Computed values

PBEsol gives CaAl$_{2}$Te$_{4}$ [I422, tetragonal] a hole effective mass (harmonic mean over directions) of 0.273 m_e, a Hill shear modulus of 16.30 GPa, an E$_{VRH}$ of 41.54 GPa, a stiffness matrix element C11 of 38.67 GPa and a stiffness matrix element C12 of 26.50 GPa.